DFT results

compound  space group  theory  electron count per formula unit in the interstitial region
Y₃InO (yttrium indium oxide)  Ama2  r2SCAN+rVV10  0.17
Zr₁₃Bi₃ intermetallic  Amm2  r²SCAN  0.20
Sr₅Pd₂Ag intermetallic  I4/mcm  r²SCAN  0.07
Sr₆GeN₂  C2/m  r2SCAN+rVV10  0.57